At the LDA on r²SCAN+rVV10 geometries level, a metal–ferroelectric–metal stack (Pca2_1 HfO2 (001) film, TaN (001) electrodes, short-circuited) (abrupt monodomain MFM stack, ferroelectric of 8 cation layers, rs-TaN strained to its lattice, P with respect to cubic fluorite) (remark: the same calculation in HSE06 missed its lab check; the electrode is strained by up to 6.4%; an electrode reconstructed) shows an electron barrier (interface that the polarization points away from) of 1.52 eV, an electron barrier (interface that the polarization points toward) of 0.84 eV, a hole barrier (interface that the polarization points away from) of 2.74 eV and a hole barrier (interface that the polarization points toward) of 3.42 eV.
According to PBEsol with a finer k-mesh on r²SCAN+rVV10 geometries, a zero-bias (short-circuit) FE-ZrO2(001) (Pca2_1) capacitor with two VO2-terminated SrVO3(001) contacts (8 cation planes thick, cubic perovskite SrVO3 strained to fit the film, abrupt single-domain model, polarization counted from cubic fluorite) (remark: the same calculation in HSE06 missed its lab check; the electrode is strained by up to 6.3%; an electrode reconstructed; sensitive to spin) has an electron barrier (interface that the polarization points away from) of 1.04 eV, an electron barrier (interface that the polarization points toward) of 2.12 eV, a hole barrier (interface that the polarization points away from) of 2.82 eV and a hole barrier (interface that the polarization points toward) of 1.74 eV.
At the PBEsol on r²SCAN+rVV10 geometries level, the RuO2/GaN/RuO2 stack in short circuit ((0001)-oriented wurtzite film, O-terminated (101) electrodes) (film thickness 8 cation planes, misfit strain taken up by rutile RuO2, no domain walls) (remark: the same calculation in HSE06 missed its lab check; the electrode is strained by up to 5.2%; an electrode reconstructed; an interface reacted; in GaN, electron barriers came out too high and hole barriers too low) shows an electron barrier (interface that the polarization points away from) of 1.33 eV, an electron barrier (interface that the polarization points toward) of 0.61 eV, a hole barrier (interface that the polarization points away from) of 0.61 eV and a hole barrier (interface that the polarization points toward) of 1.33 eV.
According to HSE06 band edges on the r²SCAN+rVV10 line-up, a shorted ZrO2-based FeCAP (Pca21 phase, (111) orientation) with Cu(111) electrodes (monodomain ferroelectric 6 cation layers thick, fcc Cu strained to be commensurate with it, sharp interfaces, zero of polarization at cubic fluorite) (remark: this method missed its lab check; the electrode is strained by up to 5.3%) has an electron barrier (interface that the polarization points away from) of 1.90 eV, an electron barrier (interface that the polarization points toward) of 1.76 eV, a hole barrier (interface that the polarization points away from) of 3.64 eV and a hole barrier (interface that the polarization points toward) of 3.77 eV.